* Hf4CN2 in Cmme, neutral C-on-N antisite (site 2 of 2), 28-atom cell, from the pure elements: PET-MAD-S 1.6 (machine-learned potential) E_form 1.6 eV
* Ba3P4 in Cc, neutral Ba_{i} defect, 28-atom cell, P-rich: MACE-MPA-0 (machine-learned potential) E_form 3.6 eV
* cristobalite-type BPO4 in I-4, neutral V_{B} defect, 30-atom cell, from the pure elements: SCAN (remark: doubtful: it includes the strain energy of another functional's geometry) E_form 11.8 eV
* D019 ZrNi3 in P63/mmc, neutral Zr vacancy, 24-atom cell, Ni-rich: DFT-PBEsol E_form 3.3 eV
* altaite (PbTe), neutral V_{Pb} defect, 32-atom cell, Te-rich: DFT-PBEsol (remark: doubtful) E_form 1.4 eV
* YPbPS in P4/mmm, neutral S_{P} defect, 32-atom cell, from the pure elements: DFT-PBEsol E_form -1.1 eV
* Li5Sn2 in R-3m, neutral V_{Sn} defect, 28-atom cell, Sn-rich: DFT-r2SCAN (remark: doubtful) E_form 1.9 eV
* ScCu3In2O6 in C2/m, neutral Sc_{In} defect, 36-atom cell, from the pure elements: PET-OMat-S (machine-learned potential) E_form -4.9 eV
* Li4Rh2ZnPb in R3m, neutral Li vacancy (site 4 of 4), 32-atom cell, from the pure elements: DFT (LDA) (remark: doubtful: it includes the strain energy of another functional's geometry) E_form 1.4 eV
* GaAl3O6 in Cm, neutral O vacancy (site 2 of 6), 30-atom cell, from the pure elements: SevenNet-l3i5 (machine-learned potential) E_form 7.1 eV
* ScGaAl2O6 in R3, neutral Sc vacancy, 40-atom cell, from the pure elements: SevenNet-0+D3(BJ) (machine-learned potential) E_form 12.7 eV
* GeSi5 in Imm2, neutral V_{Si} defect (next to 2 Ge and 2 Si), 30-atom cell, Si-rich: PET-MAD-S 1.6 (machine-learned potential) E_form 3.7 eV
* LaYO3 in R32, neutral V_{O} defect (site 1 of 2), 40-atom cell, from the pure elements: AM05 (remark: doubtful: it includes the strain energy of another functional's geometry) E_form 6.7 eV
* rock-salt ZrN in Fm-3m, neutral V_{Zr} defect, 54-atom cell, Zr-rich: PET-OMat-S (machine-learned potential) E_form 2.7 eV
* Ge2SiN4 in Cc, neutral Ge_{Si} defect, 28-atom cell, from the pure elements: revPBE+D3 (remark: doubtful: it includes the strain energy of another functional's geometry) E_form 2.7 eV
* SnPt2S6 in P-3m1, neutral S-on-Sn antisite, 36-atom cell, from the pure elements: r²SCAN+D3(BJ)-ATM (remark: doubtful: it relaxed to a cell whose proportions differ from the given one's by over 8%) E_form 3.2 eV
* Y3In2Al2GaN8 in Cm, neutral Ga interstitial, 32-atom cell, from the pure elements: PET-OMat-S (machine-learned potential) E_form 4.5 eV
* ordered Sn0.25Ge0.25Si0.5O2 in Pm, neutral Ge_{Si} defect (site 2 of 2), 48-atom cell, from the pure elements: SevenNet-0 (machine-learned potential) E_form 2.7 eV
* Ti3NbCN3 in R3m, neutral V_{Ti} defect (site 3 of 3), 32-atom cell, from the pure elements: DFT-r2SCAN (remark: doubtful: it includes the strain energy of another functional's geometry) E_form 3.7 eV
* TaW3Se4Te4 in P3m1, neutral Te-on-Se antisite (site 1 of 4), 36-atom cell, from the pure elements: rVV10 E_form 0.6 eV
* ordered Mg0.25Zn0.75O in Amm2, neutral Mg_{Zn} defect (site 1 of 2), 32-atom cell, from the pure elements: DFT (LDA) (remark: doubtful: it includes the strain energy of another functional's geometry) E_form -2.1 eV
* A15 Nb3Pt in Pm-3n, neutral Pt_{Nb} defect, 32-atom cell, Pt-rich: DFT-PBEsol E_form -1.2 eV
* ordered In0.5Ga0.5S0.5Se0.5 in R3m, neutral V_{S} defect, 28-atom cell, from the pure elements: MACE-MPA-0 (machine-learned potential) (remark: doubtful: it includes the strain energy of another functional's geometry) E_form 2.6 eV
* GeSe in Pnma, neutral V_{Ge} defect, under +2% of biaxial strain in the (100) plane, 32-atom cell, Se-rich: PET-OMat-S (machine-learned potential) (remark: doubtful: it includes the strain energy of another functional's geometry) E_form 0.9 eV
* LiMgPt4 in P-6, neutral Pt_{Mg} defect, 36-atom cell, from the pure elements: DFT-PBEsol E_form 1.8 eV
* ordered WS0.5Se0.5Te in P3m1, neutral V_{W} defect (next to 3 S and 3 Te), 24-atom cell, from the pure elements: rev-vdW-DF2 E_form 3.1 eV
* ordered MgSe0.75Te0.25 in Cm, neutral Se_{Mg} defect (site 2 of 4), 32-atom cell, from the pure elements: DFT (LDA) (remark: doubtful: it includes the strain energy of another functional's geometry) E_form 3.5 eV
* ordered In0.5Al0.5P0.5As0.5 in P3m1, neutral V_{In} defect, 36-atom cell, from the pure elements: DFT-r2SCAN (remark: doubtful) E_form 3.2 eV
* CuAu-ordered GaP0.5As0.5, neutral V_{As} defect, 32-atom cell, from the pure elements: PET-OMat-S (machine-learned potential) E_form 2.9 eV
* cubic SrTiO3 in Pm-3m, neutral Ti vacancy, 40-atom cell, from the pure elements: DFT (LDA) E_form 15.8 eV
* Ge2As2Te5 in P-3m1, neutral Te_{As} defect, 36-atom cell, from the pure elements: DFT (LDA) (remark: doubtful: it includes the strain energy of another functional's geometry) E_form 0.4 eV
* GeSi3O8 in C2, neutral Ge-on-Si antisite (site 1 of 2), 24-atom cell, from the pure elements: DFT (LDA) E_form 3.8 eV